Computed values

Q: What does r2SCAN give for TiFeCo2 (Fm-3m)?
A: The bulk modulus is 180 GPa.

Q: What does r2SCAN give for Y3Pb (Pm-3m)?
A: The largest atomic moment is 0.56 μB, the magnetisation is 0.25 T, the size of the spin polarisation at Fermi level is 42 % and the lead of parallel spins over the best other order is 33 meV per magnetic atom.

Q: What does r2SCAN give for CaRh4Be2Ge2 (I4/mmm)?
A: The shear modulus is 69.5 GPa and the Young's modulus is 179 GPa.

Task: estimate the r2SCAN linear response, mean field result for Sr3FeO5 (P4/mmm) (transition: Curie).
Answer: mean-field Curie temperature by linear response 1037 K

Task: estimate the r2SCAN result for B2As (C2/m).
Answer: volume 13.1 Å³/atom

Q: What does r2SCAN give for KFe3CrO7 (P3)?
A: The volume is 13.0 Å³/atom.

Task: estimate the PBE result for Ni6SiAs2 (P-62m).
Answer: bulk modulus 168 GPa

Q: What does r2SCAN+U give for Tl2CoO3 (P21)?
A: The largest atomic moment is 2.47 μB, the magnetisation is 0.00 T and the lead of parallel spins over the best other order is -26 meV per magnetic atom.